rev-vdW-DF2 predicts that an adlayer of acac on Rh(100) (1.82 nm² cell, acac: acetylacetonate) (remark: not checked against measurements) has a mean formation energy per adsorbate at 0.6 per nm², referenced to CH4(g), H2O(g) and H2(g) of 3.71 eV, a mean formation energy per adsorbate at 1.1 per nm², referenced to CH4(g), H2O(g) and H2(g) of 3.62 eV, a mean formation energy per adsorbate at 1.7 per nm², referenced to CH4(g), H2O(g) and H2(g) of 3.63 eV, a mean formation energy per adsorbate at 2.2 per nm², referenced to CH4(g), H2O(g) and H2(g) of 3.70 eV, a mean formation energy per adsorbate at 2.8 per nm², referenced to CH4(g), H2O(g) and H2(g) of 4.04 eV and a mean formation energy per adsorbate at 3.3 per nm², referenced to CH4(g), H2O(g) and H2(g) of 4.24 eV.